Calculated properties

hafnium nitride Hf$_{3}$N$_{2}$ (R3m) by PBEsol → average volume per atom 13.6 Å³ per atom